First-principles data

Calculations on TaW(100) surface (Cmmm) (6.4 Å film) with DFT (LDA) yield a surface energy of 4.1 J/m².
Calculations on MgCuClBr3 (Cm) with PBE+D3(BJ) yield an a of 13.56 Å, a lattice constant b of 3.609 Å, a c of 6.607 Å, a crystal density of 4.160 g cm⁻³, a nearest-neighbor distance averaged over all atoms of 2.495 Å and a conventional unit cell angle β of 116.3 deg.
Calculations on a N_O center (site 1 of 2) in ordered Ge0.5Si0.5O2 (C2221) (12.5% N) with mBJ yield a net magnetic moment of the simulation cell (spin only) of 1 μB and a highest spin moment of any atom of 0.612 μB.
With r2SCAN+rVV10, we obtain for an atomically thin sheet of BiSbSeTe2 (P21/m) (3 layers) an electron affinity (EA) of 4.5 eV.
With DFT-HSE06, we obtain for LiMgH3 (R3c) a calculated largest E_g near the Fermi energy of 5.152 eV and a calculated energy gap between occupied and unoccupied states of 5.152 eV.
Measurements on bulk Si3N4 (amorphous) find a band gap of 5.0 eV (stoichiometric). With DFT (LDA), we obtain for beta-silicon nitride(0001) surface (P63/m) (7.3 Å film) a calculated E_gap of 1.9 eV.
Calculations on Pb6SeS5(010) surface (C2/m) (12.8 Å film) with optB88-vdW (remark: doubtful: it includes the strain energy of another functional's geometry) yield a surface energy of 0.5 J/m².
Calculations on Se substituting for As (site 2 of 7) in In6Ga2PAs7 (Pm) (1 in 14) with DFT-PBEsol yield a calculated energy gap between occupied and unoccupied states of 0.000 eV.
With DFT-PBEsol, we obtain for Al substituting for Cd (site 1 of 2) in CdZnTe2 (P3m1) (1 in 8) an energy of substitution of 0.9 eV.
When GaS (P63/mmc) is measured, the ionisation energy is 6.5 eV. Calculations on a sheet of GaS (R-3m) (1 layer) with PBE+D3(BJ) yield an ionization energy of 6.2 eV.
Calculations on AgCuAs2Te2(100) surface (Pmn21) (6.5 Å film) with SCAN (remark: doubtful: it includes the strain energy of another functional's geometry) yield a surface energy of 0.2 J/m².
With PW91, we obtain for RbSn2AsBr2 (P-6m2) (remark: doubtful: the k-points may have missed a band edge, or a crossing of bands) a calculated energy gap between occupied and unoccupied states of 0.066 eV.
With DFT-PBE, we obtain for ScNbS4 (P2/m) a DOS within ~0.2 eV of E_F of 0.133 states/eV per atom.
Calculations on BaAg2SnSe4(010) surface (I222) (11.6 Å film) with PET-MAD-S 1.6 (machine-learned potential) yield a surface energy of 0.3 J/m².
With optB88-vdW, we obtain for an atomically thin sheet of ordered W0.5Mo0.5Te2 (Pmn21) (1 layer) a DOS within ~0.2 eV of E_F of 0.186 states/eV per atom.
With DFT-r2SCAN, we obtain for Ir2PtAl4 (C2/m) a calculated E_gap of 0.0 eV.
Calculations on CSi3 (C2/m) with GFN1-xTB (tight binding) yield a cell volume per atom of 17 Å3/atom.
Calculations on a (110) film of LiAlF4 (about 9 Å thick, with Cl for the outermost F) with DFT-PBEsol yield a nearest-neighbor distance averaged over all atoms of 1.772 Å, an out-of-plane distance between the outermost atoms of 9.584 Å and a separation between a replacement atom and the closest atom in the rest of the thin film of 2.107 Å.
Calculations on silver sulfide (Cmcm) (under -2.4% of biaxial strain in the (001) plane) with DFT-PBEsol yield an a of 4.540 Å, a lattice constant b of 6.779 Å and a c of 7.500 Å.
With PET-OMat-S (machine-learned potential), we obtain for SrPd2PAs (P4mm) an E_form of -0.8 eV atom⁻¹.
With PBE+D3(BJ), we obtain for an atomically thin sheet of In4Ga2TeSe5 (Cm) (2 layers) a calculated E_gap of 0.9 eV.
With PBE+D3, we obtain for an As_S center (site 3 of 5) in Zn6S5Se (P3m1) (1 in 20) (remark: doubtful: the moment doesn't fit the electron count, so bands are partly filled on this k-mesh) a net magnetic moment of the simulation cell (spin only) of 0.513 μB and a highest spin moment of any atom of 0.233 μB.
With PBE+D3(BJ), we obtain for Mg2BrCl3 (C2/m) a cell volume per atom of 23 Å3/atom.
With DFT-PBE, we obtain for Cs2Au2Br3Cl3 (Fmm2) (remark: without LO-TO splitting) a highest optical phonon frequency at Γ of 316 1/cm.